r2SCAN meta-GGA run on La2AgSi in Amm2 finished: V_zz at the Ag nucleus = 13.9 ×10²¹ V/m², EFG asymmetry parameter η at the Ag site = 0.14, V_zz at the Si nucleus = -1.83 ×10²¹ V/m², EFG asymmetry parameter η at the Si site = 0.64
r2SCAN meta-GGA run on ordered RuGe0.5Si0.5 in P4/mmm finished: interband ε_2 at 0.5 eV = 28, interband ε_2 at 0.75 eV = 12, interband ε_2 at 1 eV = 8.8, interband ε_2 at 1.25 eV = 11, interband ε_2 at 1.5 eV = 15, interband ε_2 at 2 eV = 14
r2SCAN meta-GGA run on Y3Ir4P4 in Immm finished: number of 4d electrons per yttrium atom in filled states = 2.1, occupied Y 4d band center relative to the Fermi level = -3.31 eV, number of 5d electrons per iridium atom in filled states = 8.0, occupied Ir 5d band center relative to the Fermi level = -3.58 eV, number of 3p electrons per phosphorus atom in filled states = 3.6, occupied P 3p band center relative to the Fermi level = -5.19 eV
r2SCAN+rVV10 run on C19H14F3OP in P-1 finished: ΔE_f = -0.25 eV atom⁻¹
r2SCAN meta-GGA run on Ca2Rh3PdGa4 in P-4m2 finished: electronic DOS at the Fermi energy = 0.38 per eV per atom
r2SCAN meta-GGA run on CrNi3Pt4 in I4/mmm finished: stiffness coefficient c11 = 325 GPa, stiffness coefficient c12 = 171 GPa, stiffness coefficient c13 = 167 GPa, stiffness coefficient c33 = 276 GPa, stiffness coefficient c44 = 126 GPa, stiffness coefficient c66 = 126 GPa
r2SCAN meta-GGA run on Nb3VMn4 in P4/mmm finished: interband ε_2 averaged over 800–2500 nm = 38
r2SCAN meta-GGA run on Zr6AuTe2 in P-62m finished: modulus of rigidity = 53.1 GPa, E = 139 GPa, Poisson's ratio (μ) = 0.31, D_calc = 8.29 g/cc, B = 121 GPa, universal anisotropic index = 0.04